DFT results

r2SCAN predicts that MnBe2 (Fd-3m) has a mean atomic volume of 9.4 Å^3/atom.

HSE06 predicts that LiMgAlF6 (P312) has a mean atomic volume of 9.7 Å^3/atom.

r2SCAN gives Cu2ZnTcO6 (P-1) a mean atomic volume of 10.8 Å^3/atom.

r2SCAN gives La3Mg2SbO9 (P-3c1) a mean atomic volume of 12.7 Å^3/atom.